DFT results

compound; theory; remark; ΔV_th [V]; thickness increase [Å]; energy difference ΔE per cation relative to the parent oxide crystal [eV]
stack with a mixed oxide of barium (50%) and scandium (50%) between amorphous SiO₂ and amorphous HfO₂; r2SCAN; a learned potential made the glass; -0.880; 2.60; -0.772
amorphous SiO2/HfO2 with an oxide layer of 50% Ta and 50% Tm; r2SCAN; a learned potential made the glass; -0.049; 2.92; 0.094